DFT results

* Heusler ScAu2Al: rev-vdW-DF2 density of states within about 0.2 eV of the Fermi level 0.455 states/eV per atom, mean Fermi velocity 7.023 10⁵ m/s
* Hf3Zr2Mn [Cmmm]: rev-vdW-DF2 density of states within about 0.2 eV of the Fermi level 0.671 states/eV per atom
* Fe5Co3 [I4/mmm], (100) surface, 9.9 Å film: HSE06 density of states within about 0.2 eV of the Fermi level 0.205 states/eV per atom, largest spin moment on one atom 3.283 μB
* FePd3 [I4/mmm, no. 139]: BLYP density of states within about 0.2 eV of the Fermi level 0.687 states/eV per atom, mean Fermi velocity 3.175 10⁵ m/s, spin polarisation near the Fermi level -51.34 %, largest spin moment on one atom 3.301 μB; vs experiment: FePd3 (Cu3Au type, Pm-3m): ordered moment 2.73 μB (for Fe, 300 K, neutron diffraction and magnetization)
* Pd2In [Pnma, no. 62], (010) slab, 8.4 Å thick film: MS-B86bl density of states within about 0.2 eV of the Fermi level 0.438 states/eV per atom
* Ru2CoCuAl2 [P4/mmm, no. 123]: SG4 density of states within about 0.2 eV of the Fermi level 1.087 states/eV per atom
* TiNbCN [I41md]: BEEF-vdW density of states within about 0.2 eV of the Fermi level 0.355 states/eV per atom
* CaPt4Ge2 [P4_2/mnm, no. 136], (001) slab, 3.9 Å thick film: r²SCAN+SOC density of states within about 0.2 eV of the Fermi level 0.560 states/eV per atom
* Au3Cu2Zn3 [P-62m, no. 189], (10-10) slab, 12.1 Å thick film: r²SCAN+SOC density of states within about 0.2 eV of the Fermi level 0.311 states/eV per atom
* Nb3CN2 [Immm], (001) surface, 14.1 Å film: r2SCAN density of states within about 0.2 eV of the Fermi level 0.424 states/eV per atom
* CoPdNi2 [P-6m2], (11-20) surface, 6.4 Å film: r2SCAN density of states within about 0.2 eV of the Fermi level 0.909 states/eV per atom, spin polarisation near the Fermi level -74.69 %, largest spin moment on one atom 2.152 μB
* Ni2SnSb [Pmmn, no. 59], (100) slab, 11.9 Å thick film: r²SCAN+rVV10 density of states within about 0.2 eV of the Fermi level 0.564 states/eV per atom
* Ni4Al [I4/m, no. 87]: MVS density of states within about 0.2 eV of the Fermi level 1.289 states/eV per atom
* BaScAs [P4/nmm, no. 129], (101) slab, 11.9 Å thick film: HSE06 density of states within about 0.2 eV of the Fermi level 0.767 states/eV per atom
* BaSnCuSe3, (001)-oriented film, around 9 Å in thickness, indices relative to the ordered structure's axes, outermost Se exchanged for Te: HSE06 density of states within about 0.2 eV of the Fermi level 0.190 states/eV per atom
* IrCo2Ni2Al5 [P4mm, no. 99]: optB86b-vdW+SOC density of states within about 0.2 eV of the Fermi level 0.433 states/eV per atom, largest spin moment on one atom 0.534 μB, largest orbital moment on one atom, in size 0.025 μB
* Ti7Nb3, (100)-oriented film, ca. 13 Å thick, in the ordered crystal's own setting: r2SCAN density of states within about 0.2 eV of the Fermi level 1.447 states/eV per atom
* EuFe2P2 [I4/mmm, no. 139]: r2SCAN (remark: doubtful: it relaxed to a cell whose proportions differ from the given one's by over 8%) density of states within about 0.2 eV of the Fermi level 0.603 states/eV per atom, spin polarisation near the Fermi level 16.02 %, largest spin moment on one atom 6.802 μB
* HoTiGe [P4/nmm], (100) surface, 4.0 Å film: r2SCAN density of states within about 0.2 eV of the Fermi level 1.328 states/eV per atom, spin polarisation near the Fermi level -51.17 %, largest spin moment on one atom 3.744 μB
* CrV2MoN4 [P3m1, no. 156], (11-20) slab, 4.1 Å thick film: PBEsol density of states within about 0.2 eV of the Fermi level 0.769 states/eV per atom
* Nb4Mo [I4/m], (110) surface, 20.6 Å film: PBEsol density of states within about 0.2 eV of the Fermi level 1.095 states/eV per atom
* Ba2Ag [I4/mmm, no. 139], (101) slab, 11.7 Å thick film: PBEsol+D3(BJ) density of states within about 0.2 eV of the Fermi level 1.165 states/eV per atom
* TaPt [P4/mmm]: LDA (VWN) density of states within about 0.2 eV of the Fermi level 0.564 states/eV per atom, mean Fermi velocity 6.410 10⁵ m/s
* HfCu4Zn4 [I4/mmm, no. 139], (100) slab, 8.4 Å thick film: r2SCAN (remark: doubtful) density of states within about 0.2 eV of the Fermi level 0.302 states/eV per atom
* ZrNiSi [I4/mmm, no. 139], (001) slab, 6.5 Å thick film: r2SCAN density of states within about 0.2 eV of the Fermi level 1.352 states/eV per atom
* TaVSi [Pnma, no. 62], (001) slab, 11.8 Å thick film: PBEsol density of states within about 0.2 eV of the Fermi level 0.595 states/eV per atom
* BaAu3Ge, (100) film, about 12 Å thick (on the ordered crystal's own axes), with Ag for the outermost Au: PBEsol density of states within about 0.2 eV of the Fermi level 0.477 states/eV per atom
* SrRu2Ge2 [I4/mmm, no. 139], (101) slab, 11.9 Å thick film: r2SCAN density of states within about 0.2 eV of the Fermi level 0.500 states/eV per atom
* HfFeB4 [Cmmm, no. 65], (010) slab, 9.0 Å thick film: GAM density of states within about 0.2 eV of the Fermi level 0.377 states/eV per atom
* AgCu4Al2 [I4/mmm, no. 139], (100) slab, 4.5 Å thick film: HISS (remark: doubtful) density of states within about 0.2 eV of the Fermi level 0.191 states/eV per atom
* V4MoPt5 [P4/mmm, no. 123], (110) slab, 7.6 Å thick film: HSE12 density of states within about 0.2 eV of the Fermi level 0.693 states/eV per atom
* Ti3MoC4 [R-3m, no. 166]: r²SCAN+rVV10 density of states within about 0.2 eV of the Fermi level 0.259 states/eV per atom